Simulation summary

[DFT-HSE06] an O vacancy with added 2 H near the interface of amorphous SiO2 on β-Ga2O3(-201), 1.0 Å into the β-Ga2O3 from interface 1 (remark: one site in one model; not checked against measurements): binding energy (positive if bound) relative to 2 separate atoms of interstitial H 5.9 Å into the amorphous SiO2 (Fermi level at the CBM of β-Ga2O3) = 0.85 eV